Computed values

Crystal, Symmetry, Case, Method, Result, experimental value
MgIn3, Pm-3m, -, DFT (r2SCAN), density 6.328 g/cm³; mean distance to the closest neighbouring atom 3.246 Å; a-axis lattice constant 4.591 Å; mean distance d_avg of the 12 nearest atoms from the Mg site 3.246 Å, a = 4.6 Å (L1_2 (AuCu3 type))
CsPbBrI2 perovskite, "P4/mmm, no. 123", -, DFT (r2SCAN), density 4.668 g/cm³; mean distance to the closest neighbouring atom 3.325 Å; a-axis lattice constant 6.367 Å; unit-cell parameter c 5.912 Å; mean distance d_avg of the 6 nearest atoms from the Pb site 3.108 Å, -
InTi2S4I, "P4/mmm, no. 123", -, DFT (PBEsol), density 3.726 g/cm³; mean distance to the closest neighbouring atom 2.460 Å; a-axis lattice constant 4.544 Å; unit-cell parameter c 10.05 Å; mean distance d_avg of the 8 nearest atoms from the In site 2.845 Å, -
PbGe4STe4, R3m, -, rVV10, density 5.943 g/cm³; mean distance to the closest neighbouring atom 2.876 Å; a-axis lattice constant 4.270 Å; unit-cell parameter c 55.21 Å; mean distance d_avg of the 3 nearest atoms from the Pb site 2.835 Å, -
PbMgSeTe, "R3m, no. 160", -, DFT (PBEsol), density 6.755 g/cm³; mean distance to the closest neighbouring atom 2.909 Å; a-axis lattice constant 4.214 Å; unit-cell parameter c 21.00 Å; mean distance d_avg of the 6 nearest atoms from the Mg site 2.882 Å, -
InB3N4, "Imm2, no. 44", -, PBE+D3(BJ), density 3.699 g/cm³; mean distance to the closest neighbouring atom 1.526 Å; a-axis lattice constant 2.688 Å; b-axis lattice constant 13.28 Å; unit-cell parameter c 5.113 Å; mean distance d_avg of the 3 nearest atoms from the In site 1.885 Å, -
W6GaAl, "Pm-3, no. 200", -2.4% uniaxial strain along [110], DFT (PBEsol), density 16.54 g/cm³; mean distance to the closest neighbouring atom 2.530 Å; minimum distance from Ga to its nearest neighbors 2.719 Å; longest Ga bond length in the first coordination shell 2.787 Å; ⟨ε_⊥⟩ 0.724 %, -
Ba2SnNbO6, "P4/mmm, no. 123", -, DFT (PBEsol), density 6.841 g/cm³; mean distance to the closest neighbouring atom 2.207 Å; a-axis lattice constant 4.132 Å; unit-cell parameter c 8.279 Å; mean distance d_avg of the 6 nearest atoms from the Sn site 2.101 Å, -
GeSb2O6, "P-31m, no. 162", -, DFT (PBEsol), density 5.805 g/cm³; mean distance to the closest neighbouring atom 2.048 Å; a-axis lattice constant 5.290 Å; unit-cell parameter c 4.864 Å; mean distance d_avg of the 6 nearest atoms from the Ge site 2.348 Å, -
KLiTaNbO6, "R3, no. 146", -, DFT (PBE), density 5.312 g/cm³; mean distance to the closest neighbouring atom 1.999 Å; a-axis lattice constant 5.639 Å; unit-cell parameter c 14.16 Å; mean distance d_avg of the 6 nearest atoms from the K site 2.782 Å, -
ZrGeO4, P4/nbm, -, DFT (PBEsol), density 6.148 g/cm³; mean distance to the closest neighbouring atom 1.861 Å; a-axis lattice constant 5.117 Å; unit-cell parameter c 4.700 Å; mean distance d_avg of the 4 nearest atoms from the Ge site 1.793 Å, -
ZrMoN2, "P-6, no. 174", -, DFT (PBEsol), density 7.807 g/cm³; mean distance to the closest neighbouring atom 2.085 Å; a-axis lattice constant 5.229 Å; unit-cell parameter c 5.800 Å, -
Hg10SSe8Te, "Cm, no. 8", -, DFT (PBEsol), density 7.962 g/cm³; mean distance to the closest neighbouring atom 2.644 Å; a-axis lattice constant 30.93 Å; b-axis lattice constant 4.365 Å; unit-cell parameter c 8.729 Å; β (conventional cell) 98.09 deg, -
cubic perovskite SrFeO3, Pm-3m, -, DFT (PBEsol), density 5.816 g/cm³; mean distance to the closest neighbouring atom 2.055 Å; a-axis lattice constant 3.795 Å; mean distance d_avg of the 6 nearest atoms from the Fe site 1.898 Å, "density 5.488 g/cm³ (perovskite, from unit-cell volume), a = 3.869 Å (perovskite, cubic or pseudocubic cell)"
SiGe, Fm-3m, -, DFT (PBE), density 4.639 g/cm³; mean distance to the closest neighbouring atom 2.622 Å; a-axis lattice constant 5.244 Å; mean distance d_avg of the 13 nearest atoms from the Si site 3.207 Å, -
Au2InAl3, "Fmm2, no. 42", -, DFT (PBEsol), density 8.941 g/cm³; mean distance to the closest neighbouring atom 2.696 Å; a-axis lattice constant 5.529 Å; b-axis lattice constant 9.169 Å; unit-cell parameter c 8.641 Å; mean distance d_avg of the 10 nearest atoms from the Au site 2.768 Å, -
elemental ruthenium, "I4/mmm, no. 139", -, DFT (PBE), density 11.77 g/cm³; mean distance to the closest neighbouring atom 2.662 Å; a-axis lattice constant 3.231 Å; unit-cell parameter c 2.732 Å; mean distance d_avg of the 14 nearest atoms from the Ru site 2.834 Å, "Ru (hexagonal, P63/mmc): density 12.4 g/cm³"
ReGa3, "P42/mnm, no. 136", -, DFT (PBEsol), density 8.959 g/cm³; mean distance to the closest neighbouring atom 2.495 Å; a-axis lattice constant 6.467 Å; unit-cell parameter c 7.009 Å; mean distance d_avg of the 8 nearest atoms from the Re site 2.562 Å, -
GaAl2N2Sb, P3m1, -, DFT-LDA, density 5.041 g/cm³; mean distance to the closest neighbouring atom 2.041 Å; a-axis lattice constant 3.104 Å; unit-cell parameter c 10.80 Å; mean distance d_avg of the 4 nearest atoms from the N site 1.908 Å, -
cubic BaTiO3, Pm-3m, -0.5% uniaxial strain along [110], DFT (r2SCAN), density 6.094 g/cm³; mean distance to the closest neighbouring atom 2.158 Å; minimum distance from Ti to its nearest neighbors 1.993 Å; longest Ti bond length in the first coordination shell 2.000 Å; ⟨ε_⊥⟩ 0.112 %, "unstrained BaTiO3 (cubic perovskite, Pm-3m): density 6 g/cm³"
HfCoSiGe, "Pm, no. 6", -, DFT (PBEsol), density 9.371 g/cm³; mean distance to the closest neighbouring atom 2.410 Å; a-axis lattice constant 5.552 Å; b-axis lattice constant 3.696 Å; unit-cell parameter c 5.853 Å; β (conventional cell) 93.67 deg, -
WAl, "P4/mmm, no. 123", -, DFT (PBE), density 11.26 g/cm³; mean distance to the closest neighbouring atom 2.717 Å; a-axis lattice constant 2.717 Å; unit-cell parameter c 4.211 Å; mean distance d_avg of the 12 nearest atoms from the W site 2.806 Å, -
TaNbC2, "Ama2, no. 40", -, DFT (PBEsol), density 10.92 g/cm³; mean distance to the closest neighbouring atom 2.252 Å; a-axis lattice constant 5.714 Å; b-axis lattice constant 6.051 Å; unit-cell parameter c 10.48 Å, -
K3NbO8, "I-42m, no. 121", -, DFT (r2SCAN), density 3.119 g/cm³; mean distance to the closest neighbouring atom 1.831 Å; a-axis lattice constant 6.815 Å; unit-cell parameter c 7.752 Å; mean radius of the first coordination shell around the potassium site 2.916 Å, "a = 6.79, c = 7.88 Å (K3CrO8 type)"